At the DFT (r2SCAN) level, ScZr<sub>3</sub>TaC<sub>5</sub> [R3m] shows a formation energy of -0.86 eV/atom.